Simulation summary

When cubic Co4TiZr3Sb4 in P-43m is calculated with r2SCAN, the electron effective mass is 1.73 mₑ.